Simulation summary

Formula & Space group & Case & Functional & Remark & Substitution energy [eV] \\
\hline
AuAg2 & P-62m & Cu substituting for Au (site 1 of 2), 1 in 9 & r2SCAN-L & doubtful: it includes the strain energy of another functional's geometry & 0.39 \\